Computed values

## SrP3 (C2/m), (110) surface, ending in Sr over P
r2SCAN results
perpendicular relaxation of the outermost strontium atoms away from the slab's central plane: -0.35 Å

## orthorhombic PdBaSi2 (011) (Pmmn, No. 59), terminated by Ba over Si
r2SCAN results
perpendicular relaxation of the outermost barium atoms away from the slab's central plane: -0.11 Å

## HfSiO4 (I41/amd), Hf vacancy
PBE0 results
metastable acceptor level (0/1−) above Ev: 2.36 eV
metastable double acceptor level (1−/2−) above Ev: 1.94 eV
metastable triple acceptor level (2−/3−) above Ev: 2.72 eV

## Ba2PtSi (R3m)
r²SCAN+rVV10 results
minimum platinum–silicon bond distance d_min: 2.50 Å
minimum barium–platinum bond distance d_min: 3.31 Å
minimum barium–silicon bond distance d_min: 3.31 Å